Al7P2As5 in Imm2, no. 44 / CAM-B3LYP / calculated largest spacing between adjacent energy levels near the Fermi level: 4.789 eV / calculated energy gap between occupied and unoccupied states: 4.789 eV